Calculated properties

β-Si3N4(0001) with surface densities of 6.0 nm⁻² for NH2 and 6.0 nm⁻² for NH, band of the scissor of NH2 bonded to Si (mixed with the scissor of NH2 bonded to Hf; one mode per cell) at the reacting site before the step N-Hf(NH2)(NMe2)2* + NH3 → N-Hf(NH2)2(NMe2)* + HNMe2 (earlier: Hf(NMe2)4 binds at N-H and loses NMe2 as HNMe2, then NH3 replaces the grafted group's NMe2 with NH2, releasing HNMe2), cell area 1.5 nm² by DFT-PBEsol (remark: not checked against measurements) → out-of-plane IR intensity per cell 0.8 km/mol
siloxane-terminated α-quartz SiO2(0001), band of the C-H stretch of CH3 bonded to N (one mode per cell) at the reacting site after the step SiMe3(NMe2) → SiMe3* + NMe2*, cell area 1.4 nm² by r2SCAN+rVV10 (remark: not checked against measurements; the product may have lower forms) → out-of-plane IR intensity per cell 0.2 km/mol
otherwise H-terminated Si(110), band of the bend of SiH bonded to three Si (the higher in wavenumber of 2 such; one mode per cell) beside the reacting site before the step SiH3CH3(g) → SiH2CH3* + H* (at two bonded surface atoms (bare Si and bare Si)), cell area 1.3 nm² by DFT-PBEsol (remark: not checked against measurements) → out-of-plane IR intensity per cell 0.2 km/mol
pristine Ru(0001), band of the rock of NH2 bonded to two Ru (one mode per cell) at the reacting site before the step NH2* → NH* + H* (earlier: NH2 is adsorbed alone), cell area 1.0 nm² by r2SCAN+rVV10 (remark: not checked against measurements) → out-of-plane IR intensity per cell 0.0 km/mol